First-principles data

MS-B86bl gives V2Mn [I4/mmm] an electronic DOS in a window of about ±0.2 eV centered on the Fermi energy of 0.487 states/eV per atom and an average electron speed at the Fermi level of 4.974 10⁵ m/s.

DFT-LDA predicts that SrPb<sub>3</sub>Se<sub>4</sub> [Cmmm] has an enthalpy of formation of -0.92 eV/atom.